| crystal | symmetry | case | method | remark | result |
|---|---|---|---|---|---|
| monoclinic HfO2 | - | Lu-Si pair (Lu_Hf–Si_Hf), charge -1, C1 symmetry, local vibrational mode: the highest of 2, mainly a stretch of O-Si | PBEsol at r²SCAN's lattice | its lab check passed, but had no case like this | harmonic wavenumber ν̃ 936 cm-1 |
| clean Si(111)-2×2 with adatoms | - | band of the wag of PH2 bonded to Si (one mode per cell) at the reacting site after the step PH3(g) → PH2* + H* (at an adatom and the nearest rest atom (bare Si and bare Si)), 1.5 nm² cell | DFT (PBEsol) | the product may have lower forms | band position (harmonic approximation) 603 cm-1 |
| Mn(HO2)(H2O)5²⁺ (aq) | - | octahedral, quintet, ligand bound by 1 O, protonated at O; ligand, in any protonation state: peroxide | ωB97M-V/SMD//B3LYP-D4 with no outer waters | spin-contaminated | IAO charge on Mn 1.67 e; Σq_IAO over the HO2 ligand -0.31 e; mean q_IAO per H₂O ligand 0.13 e; most positive IAO partial charge among the hydrogen atoms 0.450 e; spin population on Mn 4.14 |
| electron-impact dissociative attachment of Nb(O)H2 gas forming Nb(O)H and H⁻ | - | - | CCSD(T)//ωB97X-D3(BJ) | not checked against measurements; some of this molecule's thresholds have a large triples correction | thermodynamic threshold (T = 0 K) 2.20 eV |
| ZrN | Fm-3m | neutral N vacancy, removed N referred to the pure element | PBEsol on rescaled r²SCAN geometries | not checked against measurements | defect formation enthalpy ΔHf 3.35 eV |
| Pd2Al3 | P-3m1 | randomly placed Al atoms on Pd sites, 6.0 per 100 lattice sites, or 15% of the Pd sites | DFT (PBEsol) | - | RMS atomic displacement from lattice sites 0.13 Å; largest principal strain against the perfect crystal at equal volume (in any cell, uncertain by up to 2 points) 0.6 % |
| isolated neutral Si–Ca atom pair | - | lowest electronic state found, spin-unrestricted | scalar-relativistic r²SCAN | - | expectation value of the S² operator with the atoms 0.15 Å apart 2.00; expectation value of the S² operator with the atoms 0.2 Å apart 2.00; expectation value of the S² operator with the atoms 0.25 Å apart 2.00; expectation value of the S² operator with the atoms 0.3 Å apart 2.00; expectation value of the S² operator with the atoms 0.35 Å apart 0.00; expectation value of the S² operator with the atoms 0.4 Å apart 0.00 |
| cubic ZnSe | - | Li replacing Zn | HSE06 hybrid DFT | not checked against measurements | maximum stable charge state 0.00 e; lower end of the stable charge-state range -1 e |
| outward diffusion of H at the Al-terminated RuAl(100) surface | - | the most weakly bound atom of an adsorbed layer of 9.8 H atoms/nm² (7 per cell), with the others left on the surface, from its most stable site up to 2.15 Å deep to that on the surface, no tunneling | rev-vdW-DF2 + harmonic transition-state theory | not checked against measurements | common logarithm of the first-order rate constant (s⁻¹) at 200 °C 11.2; common logarithm of the first-order rate constant (s⁻¹) at 300 °C 11.5; common logarithm of the first-order rate constant (s⁻¹) at 400 °C 11.8 |
| a-InGaZnO4 | - | O atom (bonded to 2 In and 1 Ga; 3.02 Å from the defect) at an O vacancy holding one H (charge -1; as H on metal; the missing O was bonded to 2 Ga and 1 Zn; nearest metals Ga at 1.6 Å, Zn at 1.6 Å, Ga at 1.9 Å, Zn at 3.6 Å and Ga at 3.8 Å) | HSE06 on r²SCAN geometries | such values missed their lab check; a learned potential made the glass; metals trap two of the electrons, and in HSE06 such forms are almost never as stable as charge +1; includes a lasting rearrangement of the glass | ¹⁷O quadrupole coupling C_Q (eQV_zz/h) 4.59 MHz |
| the gas-phase dissociative electron attachment e⁻ + RhCl(CO)3 → Rh(CO)3 + Cl⁻ | - | - | ωB97M-V//ωB97X-D3(BJ) | not checked against measurements | thermodynamic threshold (T = 0 K) 0.12 eV |
| V_O + S near the interface of a-SiO2 on a-InGaZnO4 (model 2) | - | 1.7 Å into the amorphous SiO2 from interface 1 | HISS | one site in one model; a metastable level in HSE06; the same calculation in HSE06 missed its lab check | (+2/+1) charge transition level above the a-InGaZnO4 VBM 2.57 eV; (+1/0) charge transition level above the a-InGaZnO4 VBM 1.21 eV |
| α-AlF3(01-12) at its sixfold site | - | ligand transfer F* + BCl3 → Cl* + BFCl2, which hands Cl to a top Al atom (originally bonded to 6 F; already with 2 Cl in place of as many F), 1.92 nm² cell | RPBE//r²SCAN+rVV10 | r2SCAN+rVV10 missed its lab check on barriers; a higher saddle may lie on the way; the barrier may be largely the molecule's release from another site; this method's largest rise lies between other states | barrier height measured from the adsorbed state 2.20 eV; transition-state energy relative to the separated reactants 2.36 eV; Ea,rev (from the adsorbed products) 0.33 eV |
| P segregated at the Σ9 (221)[1-10] symmetric tilt grain boundary in fcc Cu | - | one solute atom per 0.77 nm² | DFT (PBEsol) | only its sign in r2SCAN was checked against measurements | Rice-Wang change in work of separation per solute atom, solute at its most stable site on either fracture surface (negative if embrittling) -0.64 eV |
| titanium-doped ZrO2 in the polar Pca2_1 phase, Ti on 6.25% of cation sites | - | clamped to the polar phase's (111) plane at -1% biaxial strain, in its own lowest orientation, one quasi-random Zr30Ti2O64 cell | r²SCAN+rVV10 | - | average Bader charge of Ti 2.35 e; average Bader charge of Zr 2.69 e; average Bader charge of O -1.33 e |
| a-In–Ga–Zn–O with cation ratio In:Ga:Zn = 2:1:1 | - | O atom (bonded to 1 In, 1 Ga and 1 Zn; 3.93 Å from the defect) at an O vacancy (charge +2; the missing O was bonded to 1 In, 2 Ga and 1 Zn; nearest metals Ga at 2.1 Å, Ga at 2.2 Å, In at 2.7 Å, Ga at 3.0 Å and Zn at 3.1 Å) | LAK on r²SCAN geometries | such values missed their lab check; a learned potential made the glass; includes a lasting rearrangement of the glass | ¹⁷O quadrupole coupling C_Q (eQV_zz/h) 4.32 MHz |
| germanium incorporated at one Si lattice site 3.1 Å beneath the Si-terminated (111) surface of TiSi2 (C54) | - | axes a < b < c | RPBE on rescaled rev-vdW-DF2 geometries | the same calculation in rev-vdW-DF2 missed its lab check on pure metals; the clean surface is partly reconstructed | substitution energy of Ge for Si relative to bulk Ge and bulk Si 0.35 eV; ΔE_seg (this site minus the equivalent site at 4.4 Å depth) 0.00 eV |
| gas-phase reaction Se(OiPr)2 → Se(OH)(OiPr) + propene | - | - | transition-state theory on ωB97M-V//PBE0-D3(BJ) | not checked against measurements | common logarithm of the unimolecular rate coefficient in the high-pressure limit (s⁻¹), 200 °C -12.5; common logarithm of the unimolecular rate coefficient in the high-pressure limit (s⁻¹), 300 °C -7.8; common logarithm of the unimolecular rate coefficient in the high-pressure limit (s⁻¹), 400 °C -4.6 |
| gas-phase ligand-exchange TS for Ti(CH3)Cl3 + SiH2Cl2 → TiCl4 + SiH2ClCH3 | - | singlet path | ωB97X-D3(BJ) | - | magnitude of the imaginary vibrational frequency 155 cm-1; bond length d_Ti–Si of the additional bond between the two reacting species 2.63 Å; MBO(Ti–Si) for the additional bond between reactants 1 and 2 0.37; bond length d_Ti–H of the additional bond between the two reacting species 2.00 Å; MBO(Ti–H) for the additional bond between reactants 1 and 2 0.26; Σq_Hirshfeld (atoms of reactant 1) -0.03 e |
| solid W(C6H9N2O)2O2 (C6H9N2O has SMILES CC(C)([O-])n1cccn1) | - | molecular crystal, space group Cc, 2 formula units per primitive cell, hypothetical packing copied from the Mo analogue | rev-vdW-DF2 | - | ρ 2.061 g cm⁻³; unit cell dimension along the unique axis 7.506 Å |
| amorphous Ta2O5 with 4.7 OH per nm² | - | reaction O-[C3H9Si]* + Ru(EtCp)2 → O-Ru(EtCp)* + [C3H9Si]EtCp (Ru(EtCp)2 = bis(ethylcyclopentadienyl)ruthenium) at a full inhibitor layer of (dimethylamino)trimethylsilane (bound by SiMe3(NMe2) + H* → SiC3H9* + C2H7N; 3.9 per nm²), 1.27 nm² cell, gas at 10 Pa | transition-state theory on r²SCAN+rVV10 | not checked against measurements; crowded by its periodic images; from a constrained structure, not a true saddle; one patch of a glass that a learned potential made; the final products' energy is unknown; the slab has a lower form; with estimated vibrations | lg(r_net / s⁻¹) per site, competing pathways excluded, T = 150 °C -71.0; lg(r_net / s⁻¹) per site, competing pathways excluded, T = 250 °C -57.9; lg(r_net / s⁻¹) per site, competing pathways excluded, T = 350 °C -49.0 |
| wurtzite AlN | - | aluminum–nitrogen divacancy (V_Al–V_N), charge +1, spin 1/2, about C1 symmetry, nucleus: N with 3 Al at 1.79 to 1.82 Å, 3.4 Å from the atom with the most spin | r²SCAN on HSE06 geometries | in a test radical the isotropic part was over 25% off the all-electron value | ¹⁴N isotropic hyperfine coupling constant 6.73 MHz; axial part b of the ¹⁴N hyperfine interaction (A∥ = a_iso + 2b) 3.80 MHz |
| bare Mo(110) surface | - | reaction Al(iBu)3 → Al(iBu)2* + iBu* (Al(iBu)3 = triisobutylaluminium), 1.54 nm² cell | rev-vdW-DF2//r²SCAN+rVV10 | r2SCAN+rVV10 missed its lab check on barriers | barrier height measured from the adsorbed state 0.05 eV; transition-state energy relative to the separated reactants -2.54 eV |
| HfCl4 | P2/c | - | rev-vdW-DF2 | not checked against measurements; has imaginary modes | formation free energy at 200 °C including harmonic vibrational contributions, with solid Hf and Cl2 gas at 1 bar as reference states -1.678 eV/atom; formation free energy at 300 °C including harmonic vibrational contributions, with solid Hf and Cl2 gas at 1 bar as reference states -1.618 eV/atom; formation free energy at 400 °C including harmonic vibrational contributions, with solid Hf and Cl2 gas at 1 bar as reference states -1.559 eV/atom |
| (101)-oriented α-cristobalite SiO2 with 4.9 single surface silanol groups per square nanometer | - | etch step (*NH)(*O)2SiF + HF(g) + NH3(g) → (*NH)(*O)SiF2 + *OH + NH3(g) (HF breaking the Si-O back bond, with NH3 as the proton's relay; NH in place of one of the site's O neighbours), 1.63 nm² cell | r²SCAN+rVV10 | this method missed its lab check on barriers; a barrierless path may exist; a lower adsorbed state, with the proton already passed, may exist; the saddle may be that of another motion | barrier height ΔE‡ above the adsorbed pre-reaction complex 1.11 eV |
| baddeleyite (ZrO2) | - | Ge-vacancy pair (Ge_Zr–V_O), in its lowest form at each charge | HSE06 hybrid DFT | the supercell may bias an open shell's anisotropy; not checked against measurements | P_min (q = -1, EF at VBM), lowest principal value of the elastic dipole tensor Pij (P > 0 for expansion) 1.2 eV; P2 (principal elastic dipole components ordered P1 ≤ P2 ≤ P3, positive = expansive), q = -1, EF = E_VBM 2.3 eV; largest eigenvalue of the defect force-dipole tensor at charge -1, with the Fermi level at the valence band edge (positive when the defect expands the lattice) 7.9 eV |
| phosphorus solute at the Σ3[1-10](111) symmetrical tilt grain boundary in body-centered cubic tungsten | - | most stable interstitial site, one solute atom per 0.70 nm² | r2SCAN meta-GGA | this method missed its lab check | energy change on moving the solute from a substitutional site in bulk W to the segregation site -2.90 eV |
| TiN(100) (clean surface) | - | O atom (bonded to O, and to Ti of the surface; one of 2 alike) of intact adsorbed O2, coverage 0.86 per nm² | r²SCAN ΔSCF on r²SCAN+rVV10 geometries | not checked against measurements | work-function-corrected O 1s binding energy shift vs. O with 2 bonded H neighbours in H2O vapour (Φ of the adsorbate-free surface added) -6.08 eV; initial-state O 1s binding energy shift (vs. O bound to 2 H in gaseous H2O, work function of the adsorbate-free surface added) -0.37 eV; core-hole screening part of ΔEB(O 1s) relative to O coordinated by 2 H in H2O(g), with the adsorbate-free work function Φ added -5.71 eV |
| diamond (C) | - | interstitial B, charge -1, no free-carrier scattering, 1e20 defects/cm³, 300 K, relaxation-time approximation | HSE06 (partly with r²SCAN force constants) + T-matrix and Boltzmann transport | the same calculation in r2SCAN missed its lab check on dopants that give free carriers; from a small supercell, whose images affect the defect strongly | phonon frequency f_50 at 50% of the accumulated κph 5.5 THz; phonon mean free path Λ corresponding to a normalized cumulative thermal conductivity of 50% 2300 nm |
| Si-Si cleavage by HF2⁻(aq) in SiGe modeled as the SiH(GeH3)(SiH3)-SiH3 cluster | - | 3 further explicit waters, etchant at 1 mol/L, associative path | LC-ωPBE-D3(BJ)/SMD//B3LYP-D4 | this method missed its lab check | Gibbs free energy of the reactant complex relative to the separated reactants at 25 °C 31.5 kJ mol⁻¹; ΔG_TS1 relative to the sum of the isolated reactants (Si–F bond making, T = 25 °C) 73.1 kJ mol⁻¹; Gibbs free energy change for forming the intermediate adduct from the separated reactants at 25 °C 70.6 kJ mol⁻¹; ΔG(TS2) vs. separated reactants (Si–Si cleavage, 2 H transfers, 25 °C) 137.4 kJ mol⁻¹; ΔGPC relative to isolated reactants (T = 25 °C) -28.9 kJ mol⁻¹ |
| COOH* → CO2* + H* on the Si-terminated Mo3Si(110) surface | - | - | rev-vdW-DF2 | - | length of the breaking O-H bond in the transition state 1.31 Å; rigid-slab imaginary frequency at the first-order saddle point, given as a positive number 1359 cm-1; Bader charge on the adsorbate in the transition state (net) -1.40 e; zero-point energy correction to the forward activation energy -0.20 eV |
| Ti adatom on freestanding h-BN monolayer with a one-ring, six-atom pore, 6 rim atoms each bonded to one H | - | at the transition state for passing through | r²SCAN+rVV10 | an electronic state is unsure | closest Ti–N distance 2.45 Å; structural deformation energy of the sheet 2.41 eV |